Calculated properties

| compound | space group | case | functional | remark | result | experiment |
|---|---|---|---|---|---|---|
| NiSbS | P213 | - | r2SCAN+rVV10 | - | density 6.84 g/cm³; cohesive energy 3.97 eV/atom; states at Fermi level 0.40 per eV per atom | density = 6.65 g/cm³ (ullmannite, specific gravity of mineral) |
| LaAuSi (lanthanum gold silicide) | P-6m2, hexagonal | (10-10) slab | r2SCAN+rVV10 | - | surface energy 1.42 J/m² | - |
| taaffeite (Mg3BeAl8O16) | - | - | r2SCAN | - | net moment 0.00 μB per atom | - |
| CuI grown at 300 °C (anion share 1) with Zn at a doping level of 10^15.1 cm⁻³ | - | - | VASP (PBEsol with hybrid band edges) | - | log10 of the holes per cm³ 19.34; acceptor level 0.150 eV | - |
| silicon doped with 7×10¹³ cm⁻³ of boron at a strain of +0.42% | - | - | effective-mass theory with HSE06 parameters and dopant level | the next with an even envelope | splitting to the next level 27.1 meV | - |
| ZrCuAu2 | Fm-3m | (210) surface | r2SCAN | - | work function 4.40 eV | - |
| TbNiSi2 (terbium nickel silicide) | Cmcm, orthorhombic | - | r2SCAN | - | density 7.03 g/cm³; energy above competing phases -31 meV/atom; states at Fermi level 0.36 per eV per atom | - |
| MgBrCl | P-3m1, trigonal | - | a fit to the RPA's screening (on r2SCAN's bands) | - | inverse range of the screening 1.24 Å⁻¹ | - |